Calculated properties

r²SCAN+rVV10 predicts that InSc₃S₆ (space group C2/c) has a formation energy per atom of -1.83 eV/atom.
r²SCAN+rVV10 gives Rb5As2Br2 (space group Cmce) a highest magnetic moment on any atom of 0.15 μ_B, a saturation magnetic polarisation J_s of 0.00 T and a ferromagnetic stabilization energy relative to the lowest competing magnetic order of -3 meV per magnetic atom.